Simulation summary

Calculations on wurtzite Al0.75Sc0.25N with Zr on 6.25% of the cation sites and compensating vacancies on 2.08% of the cation sites ((0001) film at +3% biaxial strain, one quasi-random Al32Sc12Zr3N48 cell) with r2SCAN+rVV10 yield a mean Zr bond length of 2.123 angstrom.

With r2SCAN+rVV10, we obtain for perovskite CaTiO3 with 1 Ca replaced by Ba and 1 Ti by Zr in a supercell of 8 formula units (one quasi-random cell, stress-free, space group P1) (remark: not checked against measurements) a mean zirconium–ligand distance of 2.068 angstrom, a shortest Zr–X bond (X = any bonded atom) of 2.020 angstrom, an effective coordination number (ECoN) of Zr of 5.9, a maximum atomic displacement of Zr relative to its ideal position of 0.12 angstrom and a maximum atomic displacement of O relative to its ideal position of 0.52 angstrom.